Cu2HgSiTe3S (space group Cm) was studied in phonons at Γ and the response to a field (r2SCAN), where its static dielectric constant used in AMSET equals 17.1 and its polar phonon effective energy ħω_eff equals 11 meV.

Within phonons at Γ and the response to a field (r2SCAN+rVV10), Ga4SnSb2Te (space group I-4, tetragonal) (temperature: 600, bands: hse06, carriers: electrons, doping: 19) is found to have a static dielectric constant used in AMSET of 17.6 and a polar phonon effective energy ħω_eff of 21 meV.

SnGeO4 (space group Cmmm, orthorhombic) was studied in phonons at Γ and the response to a field (r2SCAN), where its static dielectric constant used in AMSET equals 12.5 and its polar phonon effective energy ħω_eff equals 76 meV.

KAs (space group P212121) was studied in phonons at Γ and the response to a field (r2SCAN), where its static dielectric constant used in AMSET equals 10.4 and its polar phonon effective energy ħω_eff equals 14 meV.

In2Te2Se (space group Cc, monoclinic) was studied in phonons at Γ and the response to a field (r2SCAN+rVV10), where its static dielectric constant used in AMSET equals 12.4 and its polar phonon effective energy ħω_eff equals 15 meV.

Within phonons at Γ and the response to a field (r2SCAN+rVV10), Cd5Te4S (space group R3m, rhombohedral) is found to have a static dielectric constant used in AMSET of 10.7 and a polar phonon effective energy ħω_eff of 23 meV.

Li2SnS3 (space group C2/c) was studied in phonons at Γ and the response to a field (r2SCAN), where its static dielectric constant used in AMSET equals 21.1 and its polar phonon effective energy ħω_eff equals 42 meV.

magnesium zinc selenide (MgZn2Se3) (space group Cmc2_1, orthorhombic) (temperature: 900, bands: hse06, carriers: electrons, doping: 19) was studied in phonons at Γ and the response to a field (r2SCAN+rVV10), where its static dielectric constant used in AMSET equals 8.2 and its polar phonon effective energy ħω_eff equals 34 meV.